{"formula": "bare (100) face of TiN", "case": "Mo(CO)6 adsorbed on a full inhibitor layer of 1,3-dimethylimidazol-2-ylidene (bound by IMe → C5H7N2* + ½ H2; 3.4 per nm²), less one molecule per cell,, supercell area 1.78 nm², p_gas = 10 Pa", "xc": "transition-state theory on optB88-vdW//r2SCAN+rVV10", "remark": "not checked against measurements; with estimated vibrations", "log₁₀ of the equilibrium fractional surface coverage of the undissociated molecule at 250 °C, reactions excluded": -4.2}